Simulation summary

Compound	Symmetry	Functional	Result
Sc2RuRh	P4/mmm, #123	r²SCAN	reflectance (450 nm) 37 %; reflectance (550 nm) 40 %; reflectance (633 nm) 45 %; reflectance (650 nm) 46 %
NiPTe	Pmn2_1, #31	r²SCAN	field gradient Vzz (Te) -20.8 ×10²¹ V/m²; field gradient's asymmetry (Te) 0.63